First-principles data

non-crystalline Zn$_{0.66}$In$_{0.2}$Ga$_{0.14}$O$_{1.17}$ | r²SCAN (remark: a learned potential made the glass) | static relative permittivity ε$_r$: 13.0
non-crystalline Ag$_{0.24}$Se$_{0.76}$ | r2SCAN+rVV10 (remark: a learned potential made the glass) | ρ: 5.663 g/cm³ | Young's modulus E: 25.4 GPa | mean coordination number: 3.41 | average bond length: 2.594 angstrom | formation energy per atom: 0.0540 eV per atom